Calculated properties

transition-state theory on r2SCAN+rVV10 (no better than guessing on published processes) run on bare Mo(110) versus amorphous SiO2 with 4.1 OH per nm², initial uptake of MoOF4 after the inhibitor bis(dimethylamino)dimethylsilane (100 Pa; a layer with a one-molecule gap in each cell wherever it stays), precursor at 10 Pa (remark: this method missed its lab check on sticking probabilities; first steps on ideal surfaces, not a film's selectivity; one patch of a glass that a learned potential made; the slab has a lower form; this approach missed its lab check on selectivity; uptake on Mo(110) is rough) finished: log10 of the uptake rate on Mo(110) over that on SiO2 (250 °C) = 4.6